compound	symmetry	system	theory	remark	E_f [eV]
B4AlNSb4	Cm, monoclinic	neutral Li in an interstitial position (Li(i)), 30-atom supercell, referenced to the pure elements	revTPSS	doubtful: it includes the strain energy of another functional's geometry	0.00
HfSn2Se6	C2/m, monoclinic	neutral Cu in an interstitial position (Cu(i)), 27-atom supercell, referenced to the pure elements	GGA-PBE	doubtful: it includes the strain energy of another functional's geometry	0.49
Sb2Se2Te	-	neutral Se-site vacancy (V(Se)) in a sheet, 35-atom supercell, referenced to the pure elements	DFT-LDA	doubtful: it includes the strain energy of another functional's geometry	1.46
copper(I) oxide	R-3m, rhombohedral	neutral O-site vacancy (V(O)), 24-atom host supercell, O-rich regime	DFT-LDA	doubtful: it includes the strain energy of another functional's geometry	3.69
Mg	Fm-3m	neutral Mg interstitial, 27-atom cell, from the pure elements	EAM (force field)	-	2.76
TaMoSe4	P-6m2, hexagonal	neutral Se-site vacancy (V(Se)) (next to 3 Ta), 24-atom supercell, referenced to the pure elements	PBE+D3(BJ)	-	2.94
Ti4Ge3Si5	C2, monoclinic	neutral Ti-site vacancy (V(Ti)) (site 2 of 3), 36-atom supercell, referenced to the pure elements	SevenNet-0 (machine-learned potential)	-	2.61
PbSiGe2	P3m1	neutral Pb-on-Ge antisite (next to 3 Ge and 1 Si), 36-atom cell, from the pure elements	GGA-PBE	-	0.49
TiVSi4	P2/c, monoclinic	neutral vanadium-site vacancy (v(V)), 24-atom supercell, referenced to the pure elements	DFT-LDA	-	3.31
Zr2Sn2S7Se	Cm, monoclinic	neutral Zr-site vacancy (V(Zr)) (next to 5 S and 1 Se), 24-atom supercell, referenced to the pure elements	DFT-LDA	doubtful: it includes the strain energy of another functional's geometry	5.84
WMoO6	P4mm, tetragonal	neutral Mo-on-W antisite (Mo(W)), 32-atom supercell, referenced to the pure elements	rSCAN	doubtful: it includes the strain energy of another functional's geometry	0.90
SnSi5C6	P3m1	neutral Si vacancy (site 5 of 5), 36-atom cell, from the pure elements	SevenNet-l3i5 (machine-learned potential)	-	6.65
W2S3Se	P3m1	neutral W vacancy (next to 3 S and 3 Se), 24-atom cell, from the pure elements	GGA-PBE	doubtful: it includes the strain energy of another functional's geometry	5.06
In2GaAlN4	I-4, tetragonal	neutral Ga self-interstitial (Ga(i)), 32-atom supercell, referenced to the pure elements	r²SCAN	doubtful: it includes the strain energy of another functional's geometry	6.34
K2TaNbO6	P4/mmm, tetragonal	neutral O-site vacancy (V(O)) (next to 1 Nb and 1 Ta), 30-atom supercell, referenced to the pure elements	MACE-MPA-0+D3(BJ) (machine-learned potential)	doubtful: the cell, or its vacuum, may be too small for this result	5.15
SiGe	C2/c	neutral Ge-on-Si antisite, 32-atom cell, Ge-rich	MACE-MPA-0 (machine-learned potential)	-	0.29
YSc2Al3N6	Cm	neutral N vacancy (site 1 of 6), 24-atom cell, from the pure elements	PET-OMat-S+D3(BJ) (machine-learned potential)	-	4.17
VWMo2Si8	I-4m2, tetragonal	neutral Si-site vacancy (v(Si)) (next to 2 Mo, 5 Si, 2 V and 1 W), 24-atom supercell, referenced to the pure elements	r²SCAN	doubtful: it includes the strain energy of another functional's geometry	3.05
Ru3Pt	Imm2, orthorhombic	neutral Ru-site vacancy (V(Ru)) (next to 3 Pt and 9 Ru), 36-atom host supercell, Ru-rich regime	r²SCAN	-	1.69
HfTi2NbSi8	Pm, monoclinic	neutral Si-site vacancy (V(Si)) (site 1 of 8), 24-atom supercell, referenced to the pure elements	PET-MAD-S 1.6 (machine-learned potential)	-	0.59
rocksalt scandium arsenide	-	neutral Li in an interstitial position (Li(i)), 32-atom host supercell, Sc-rich regime	GGA-PBE	-	0.54
Ag4In	P-6m2, hexagonal	neutral Ag-site vacancy (V(Ag)) (site 5 of 5), 40-atom host supercell, In-rich regime	MACE-MPA-0 (machine-learned potential)	-	0.82
Pb4TeSe3	Pm-3m, cubic	neutral Te-site vacancy (V(Te)), 32-atom supercell, referenced to the pure elements	r²SCAN	doubtful: it includes the strain energy of another functional's geometry	1.57
InGaO3	R3c	neutral In-on-Ga antisite, 40-atom cell, from the pure elements	DFT-LDA	doubtful: it includes the strain energy of another functional's geometry	0.51